Calculated properties

Calculations on the magnesium-hafnium pair (Mg_Al–Hf_Al) in α-alumina (R-3c) (most stable configuration of each charge state) with DD-r2SCAN (remark: not checked against measurements) yield a relaxation volume in charge state +1 with the Fermi level at the valence band maximum of 15.4 Å^3 and a relaxation volume for q = +1, E_F at the CBM of 23.4 Å^3.
With DD-r2SCAN, we obtain for Sr on Hf's site next to Ti on Hf's site in HfO2 (Pca21) (in its lowest form at each charge) (remark: the pair may not be bound; not checked against measurements) a relaxation volume in charge state -4 with the Fermi level at the valence band maximum of 19.9 Å^3 and a relaxation volume for q = -4, E_F at the CBM of 12.6 Å^3.